| Formula | Symmetry | Method | Result |
|---|---|---|---|
| Ag1 Ca1 F6 | P-1, #2 | r²SCAN | linear pressure coefficient of Eg 9.5 meV/GPa; computed volumetric deformation potential of the energy gap -0.39 eV; computed aV (lowest direct gap) -0.39 eV; volume scaling exponent of the magnetic moment -0.01; bulk modulus (K) 40.8 GPa |
| rhenium nitride tetrachloride (ReNCl4) | I4, #79 | r2SCAN+rVV10 | linear pressure coefficient of Eg -84.0 meV/GPa; computed volumetric deformation potential of the energy gap 1.30 eV; computed aV (lowest direct gap) 0.80 eV; bulk modulus (K) 15.5 GPa |
| Ba4 Co1 O10 Ti2 | Cmce, #64 | r2SCAN+U | linear pressure coefficient of Eg -21.5 meV/GPa; computed volumetric deformation potential of the energy gap 2.24 eV; computed aV (lowest direct gap) 2.26 eV; volume scaling exponent of the magnetic moment 0.77; bulk modulus (K) 104 GPa |
| C4H14Br2N2 | P21/c, #14 | r2SCAN+rVV10 | linear pressure coefficient of Eg 158 meV/GPa; computed volumetric deformation potential of the energy gap -2.42 eV; computed aV (lowest direct gap) -2.68 eV; bulk modulus (K) 15.3 GPa |